Calculated properties

formula & symmetry & system & functional & remark & result & measured \\
\hline
monoclinic Pd$_{8}$MnV$_{2}$ & C2/m & - & LDA & - & net spin moment 0.50 μ_B/atom & - \\
YCuAs2 & C2/m & Al substituting for As (4-fold site), 1 in 16 & PBEsol & doubtful: the cells may differ in a second way, such as a distortion that only some of them made, so their differences needn't come from the stated change & ΔE$_{sub}$ 1.93 eV & - \\
PtPd2Ag6 & C2/m & (100) surface, 16.9 Å film & r2SCAN & - & near-Fermi-level density of states (DOS, window half-width ≈ 0.2 eV) 0.289 states/eV per atom & - \\
tetragonal Ni$_{8}$Ge & I4/mmm & v$_{\mathrm{Ni}}$ (q = 0) center (next to 1 Ge and 11 Ni), 27-atom host supercell & PBEsol & doubtful: the average over energy may be far from the value at the Fermi level itself, and can even change the other way & spin polarisation near the Fermi level -29.52 % & - \\
monoclinic ScY$_{5}$N$_{6}$ & C2/m & P$_{\mathrm{N}}$ center (site 2 of 2), on 1 of 24 sublattice sites & DD-RSH-CAM & - & computed width of the largest electronic gap close to E$_{F}$ 0.938 eV; computed ε(lowest unoccupied) − ε(highest occupied) 0.938 eV & - \\
Bi3AsSe2 & C2/c & (010) surface, 6.9 Å film & HSE06 & doubtful: it includes the strain energy of another functional's geometry & surface energy σ 0.37 J m⁻² & - \\
monoclinic Bi$_{4}$SnS$_{7}$ & Cm & - & PBEsol & - & unit-cell parameter a 13.45 Å; b lattice parameter 3.963 Å; unit cell dimension c 11.63 Å; density 6.509 g cm⁻³; average nearest-neighbor distance ⟨d$_{NN}$⟩ 2.754 Å; conventional unit-cell parameter β 103.9 degrees & - \\
CaPbTi2O6 & P4mm & neutral Ca-on-Ti antisite (site 2 of 2), 40-atom cell & BLYP & - & computed width of the largest electronic gap close to E$_{F}$ 1.924 eV; computed ε(lowest unoccupied) − ε(highest occupied) 0.000 eV & - \\
HfW2O8 & P-3m1 & Ta substituting for W, 1 in 6 & DD-r2SCANH & doubtful: the run may have ended in a false, metastable or unconverged electronic or spin state & computed width of the largest electronic gap close to E$_{F}$ 5.125 eV; computed ε(lowest unoccupied) − ε(highest occupied) 0.000 eV & - \\
orthorhombic In$_{6}$NiCo & Pmn2$_{1}$ & - & r2SCAN & - & enthalpy of formation -0.06 eV/atom & - \\
triclinic SnCdSe$_{2}$ & P$\bar{1}$ & Cd$_{\mathrm{Sn}}$ (q = 0) center (site 2 of 2), 24-atom host supercell & PBEsol & - & computed ε(lowest unoccupied) − ε(highest occupied) 0.000 eV & - \\
Pd5Au4Ag2 & P-1 & (100) surface, 9.5 Å film & LDA & - & near-Fermi-level density of states (DOS, window half-width ≈ 0.2 eV) 0.583 states/eV per atom & - \\
GaPdMg & - & (10$\bar{1}$0) slab, approximately 8 Å thick, indexed in the ordered unit cell, with Al on the outermost Ga sites & HSE06 & - & computed band gap E$_{g}$ 0.00 eV & - \\
cubic IrK$_{2}$Br$_{6}$ & - & - & HSE06 & doubtful: it includes the strain energy of another functional's geometry & enthalpy of formation -1.06 eV/atom & - \\
CdTe & I4/m & - & PBEsol & - & density 4.934 g cm⁻³; average nearest-neighbor distance ⟨d$_{NN}$⟩ 2.758 Å; Cd–neighbour distance averaged over the 4 closest atoms 2.822 Å & CdTe (cubic, F-43m): density 5.86 g/cm³ \\
(1 1 0)-oriented cubic Tl$_{2}$GeF$_{6}$ surface & Fm$\bar{3}$m & film 6.0 angstroms in thickness & WC & - & EA 2.80 eV & - \\
(0 1 0)-oriented orthorhombic IrY$_{3}$ surface & Pnma & film 13.8 angstroms in thickness & PBEsol & - & WF 2.85 eV & - \\
tetragonal Au$_{4}$Ti$_{3}$ & I4/mmm & - & PBEsol+DMFT & - & max. long-lived d moment (PM state) 0.458 μB; instantaneous d-shell moment (maximum over sites) 1.699 μB; quasiparticle mass enhancement 1/Z 1.365 & - \\
Cd4LaZn & Pmma & - & MS-B86bl & - & near-Fermi-level density of states (DOS, window half-width ≈ 0.4 eV) 0.384 states/eV per atom & - \\
orthorhombic Hg$_{6}$CdSeTe$_{6}$ & Imm2 & Tl$_{\mathrm{Hg}}$ center (site 1 of 3), on 1 of 12 sublattice sites & PBEsol & - & ΔE$_{sub}$ 0.50 eV & - \\
monoclinic FeCoTe4 & P2/m, #10 & atomically thin sheet, 1 ML & HSE12 & doubtful: this k-mesh is coarse for a metal & WF 5.08 eV & - \\
monoclinic V$_{2}$Cu$_{6}$S$_{4}$TeSe$_{3}$ & Cm & - & r2SCAN & - & reciprocal of the direction-averaged inverse hole effective mass 0.575 mₑ; excess enthalpy over a mechanical mixture of Cmm2 Cu$_{3}$VS$_{2}$Te$_{2}$ and Cmm2 Cu$_{3}$VS$_{2}$Se$_{2}$ 0.323 meV atom⁻¹ & - \\
orthorhombic GaCr$_{2}$Ti$_{2}$S$_{8}$ & Imm2 & v$_{\mathrm{Ti}}$ (q = 0) center, relative to the pure elements, supercell of 26 atoms & PBEsol & - & formation enthalpy 5.11 eV & - \\
trigonal GeBiTe$_{3}$ & P$\bar{3}$1m & 2D sheet, 3-layer slab & GW (G0W0 from r2SCAN) & - & computed band gap E$_{g}$ 1.25 eV & - \\